Calculated properties

Calculations on a Zn atom (bonded to 4 O; 3.68 Å from the defect) at an O vacancy holding two H (charge +2; as one H on metal and a hydroxyl; the missing O was bonded to 1 In and 3 Zn; nearest metals Zn at 1.9 Å, Zn at 2.2 Å, In at 2.3 Å, Zn at 2.8 Å and Zn at 3.1 Å) in amorphous oxide of In and Zn in the atomic ratio 1:5 with r2SCAN (remark: not checked against measurements; a learned potential made the glass; without the cell's charged background, about 0.2 eV higher per unit of positive charge; with the core hole its sign may differ) yield an initial-state ΔBE(Zn 1s) vs. the Zn mean in the defect-free film of -0.17 eV and an initial-state zinc 1s core-electron binding energy minus that of the same atom without the defect of -0.02 eV.

With ωB97X-D3(BJ), we obtain for gaseous IrBr3 (name: iridium tribromide) a net Hirshfeld charge on the Ir atom of 0.18 e, a min. signed Hirshfeld charge on one Br atom of -0.06 e, a most positive Hirshfeld charge on a single Br atom of -0.05 e, a Hirshfeld spin population on the Ir atom of 1.33, a minimum stockholder (Hirshfeld) spin population at an individual Br atom of 0.13 and a highest Hirshfeld spin population among the bromine atoms of 0.27.